Simulation summary

| compound | symmetry | case | method | remark | result |
|---|---|---|---|---|---|
| C4Si | R3m | +2.4% uniaxial strain along [0001] | PET-MAD-S 1.6+D3(BJ) (machine-learned potential) | - | energy relative to the unstrained cell 11.90 meV/atom; uniaxial stress, positive in tension 21.10 GPa |
| Ti$_{2}$TaVN$_{2}$ | P4mm | (100)-plane biaxial strain: -1.5%, cell clamped out of plane | PET-OMat-S (machine-learned potential) | - | energy relative to the unstrained cell 8.265 meV/atom; mean in-plane stress, positive in tension -7.342 GPa |
| Sb$_{2}$PTe$_{3}$ | Cm | -1% axial strain in the [001] direction | r²SCAN+D3(BJ) | - | energy relative to the unstrained cell 0.374 meV/atom; uniaxial stress, positive in tension -0.368 GPa |
| Sb$_{4}$Se$_{3}$ | R$\bar{3}$m | biaxial ε$_{∥}$ = -3%, (0001) plane | r²SCAN+D3(BJ) | - | energy relative to the unstrained cell 12.75 meV/atom; mean in-plane stress, positive in tension -2.412 GPa |
| stannite Cu$_{2}$CdSnS$_{4}$ | - | -0.5% axial strain in the [100] direction | MACE-MPA-0+D3(BJ) (machine-learned potential) | - | energy relative to the unstrained cell 0.050 meV/atom; uniaxial stress, positive in tension -0.155 GPa |
| Pb$_{4}$HgTe$_{5}$ | I4/mmm | (001)-plane biaxial strain: +2%, cell clamped out of plane | GFN1-xTB (tight binding) | - | energy relative to the unstrained cell 18.96 meV/atom; mean in-plane stress, positive in tension 4.921 GPa |
| Sn4Ge3Si3 | Imm2 | -1.5% biaxial strain in the (001) plane | PET-OMat-S (machine-learned potential) | - | energy relative to the unstrained cell 3.361 meV/atom; mean in-plane stress, positive in tension -1.306 GPa |
| Ti4AlN3 | P63/mmc | +2.4% biaxial strain in the (0001) plane | GFN1-xTB (tight binding) | - | energy relative to the unstrained cell 12.84 meV/atom; mean in-plane stress, positive in tension 7.873 GPa |
| Ta$_{3}$Cr$_{5}$ | Cmmm | +3% axial strain in the [010] direction | PET-OMAD-S (machine-learned potential) | - | energy relative to the unstrained cell 5.932 meV/atom; uniaxial stress, positive in tension 4.761 GPa |
| Fe$_{3}$GaN | Cmcm | (001)-plane biaxial strain: +1.5%, cell clamped out of plane | HSE06 | doubtful | energy relative to the unstrained cell 2.734 meV/atom; mean in-plane stress, positive in tension 2.554 GPa |
| rutile SnO$_{2}$ | - | shear strain of +2.25% between the [110] and [001] directions | PBEsol+D3 | - | energy relative to the unstrained cell 1.533 meV/atom; shear stress 1.782 GPa |
| Mg2V2O7 | P-1 | -3% biaxial strain in the (001) plane | PBEsol | - | energy relative to the unstrained cell 12.13 meV/atom; mean in-plane stress, positive in tension -5.420 GPa |
| Sn5STe4 | Imm2 | -1.5% biaxial strain in the (100) plane | PBEsol | - | energy relative to the unstrained cell 3.899 meV/atom; mean in-plane stress, positive in tension -1.414 GPa |
| In$_{3}$Ga$_{4}$P$_{4}$As$_{3}$ | R3m | (0001)-plane biaxial strain: -4.5%, cell clamped out of plane | r2SCAN | - | energy relative to the unstrained cell 58.51 meV/atom; mean in-plane stress, positive in tension -9.617 GPa |
| coesite (SiO$_{2}$) | - | (010)-plane biaxial strain: +1.6%, cell clamped out of plane | non-SCC DFTB (tight binding) | - | energy relative to the unstrained cell 5.355 meV/atom; mean in-plane stress, positive in tension 4.846 GPa |
| ordered Ga$_{0.25}$Al$_{0.75}$As$_{0.5}$P$_{0.5}$ | Pm | -1.5% axial strain in the [010] direction | r2SCAN | - | energy relative to the unstrained cell 1.992 meV/atom; uniaxial stress, positive in tension -1.988 GPa |
| CoNi$_{5}$ | P4/mmm | biaxial ε$_{∥}$ = +1.5%, (001) plane | MEAM (force field) | - | energy relative to the unstrained cell 3.680 meV/atom; mean in-plane stress, positive in tension 3.536 GPa |
| Ti$_{3}$Pt$_{4}$Bi$_{4}$ | I$\bar{4}$2m | biaxial ε$_{∥}$ = +2%, (100) plane | PET-OMAD-S (machine-learned potential) | - | energy relative to the unstrained cell 6.459 meV/atom; mean in-plane stress, positive in tension 2.290 GPa |
| Sr$_{5}$CaO$_{6}$ | C2/m | biaxial ε$_{∥}$ = -2%, (010) plane | MACE-MPA-0 (machine-learned potential) | - | energy relative to the unstrained cell 8.165 meV/atom; mean in-plane stress, positive in tension -3.969 GPa |
| Ta2O5 | Cmmm | +5.4% shear strain between [001] and [100] | r2SCAN | - | energy relative to the unstrained cell 8.481 meV/atom; shear stress 3.655 GPa |
| beta-MoNi$_{4}$ | - | -0.75% axial strain in the [110] direction | PET-OMat-S (machine-learned potential) | - | energy relative to the unstrained cell 0.432 meV/atom; uniaxial stress, positive in tension -1.548 GPa |
| PbGe$_{3}$Si$_{14}$C$_{2}$ | Pm | (100)-plane biaxial strain: +2%, cell clamped out of plane | PET-MAD-S 1.6 (machine-learned potential) | - | energy relative to the unstrained cell 10.38 meV/atom; mean in-plane stress, positive in tension 4.004 GPa |
| Mg2Si | Fm-3m | +2.4% uniaxial strain along [111], other dimensions held | PBEsol+D3(BJ) | - | energy relative to the unstrained cell 4.983 meV/atom; uniaxial stress, positive in tension 2.868 GPa |
| rhombohedral graphite (C) | - | -1.5% axial strain in the [11$\bar{2}$0] direction | LDA | - | energy relative to the unstrained cell 7.593 meV/atom; uniaxial stress, positive in tension -16.95 GPa |
| Ba3In2As2P2 | Cm | +1.5% biaxial strain in the (001) plane, other dimensions held | PBEsol | - | energy relative to the unstrained cell 3.057 meV/atom; mean in-plane stress, positive in tension 1.135 GPa |
| Ba$_{2}$TiSnO$_{6}$ | Fm$\bar{3}$m | biaxial ε$_{∥}$ = -1.5%, (001) plane | AM05 | - | energy relative to the unstrained cell 6.362 meV/atom; mean in-plane stress, positive in tension -5.274 GPa |
| W2Mo2NbCrC6 | Cm | -1.2% biaxial strain in the (001) plane | PET-OMAD-S (machine-learned potential) | - | energy relative to the unstrained cell 6.886 meV/atom; mean in-plane stress, positive in tension -9.194 GPa |
| ordered Cd$_{0.25}$Hg$_{0.75}$S | P$\bar{4}$3m | biaxial ε$_{∥}$ = -3%, (110) plane | PBEsol | - | energy relative to the unstrained cell 12.08 meV/atom; mean in-plane stress, positive in tension -2.461 GPa |
| Y2Hg2In | P4/mbm | -3% biaxial strain in the (100) plane | PET-MAD-S 1.6 (machine-learned potential) | - | energy relative to the unstrained cell 10.33 meV/atom; mean in-plane stress, positive in tension -2.140 GPa |
| NbMoIr6 | P-6m2 | +0.8% uniaxial strain along [1-100] | PBEsol | - | energy relative to the unstrained cell 1.504 meV/atom; uniaxial stress, positive in tension 4.314 GPa |
| ReSTe | F$\bar{4}$3m | uniaxially strained by +3% along [110], zero transverse strain | PET-OMAD-S (machine-learned potential) | - | energy relative to the unstrained cell 8.432 meV/atom; uniaxial stress, positive in tension 3.908 GPa |
| scheelite-type LuVO4 | I41/a | -2.4% biaxial strain in the (110) plane | MACE-MPA-0 (machine-learned potential) | - | energy relative to the unstrained cell 7.006 meV/atom; mean in-plane stress, positive in tension -3.795 GPa |